First-principles data

Zr4HfC2N3 [#8], -0.8% biaxial strain in the (001) plane by PBE => volume per atom 12.3 Å³/atom
ZnGeN2 [R3m] by PBE (remark: doubtful: it includes the strain energy of another functional's geometry) => formation energy 0.01 eV per atom
Al2GaInN4 [#187] by r2SCAN+D3(BJ)-ATM+SOC => volume per atom 11.5 Å³/atom
ordered W0.75Mo0.25O3 [#107], -3% biaxial strain in the (001) plane, other dimensions held by PBEsol => theoretical band gap 0.34 eV